Computed values

According to ωB97X-D3(BJ), gaseous Hf(NMe2)2(OH)2⁺ (doublet, cation of: bis(dimethylamido)dihydroxohafnium) has a shortest Hf-N distance (center to ligand) of 2.013 Å, a longest Hf-N distance (center to ligand) of 2.176 Å, a Hf-O distance (center to ligand) of 1.915 Å, a N-Hf-N angle of 91 degrees, a smallest N-Hf-O angle of 106 degrees and a largest N-Hf-O angle of 111 degrees.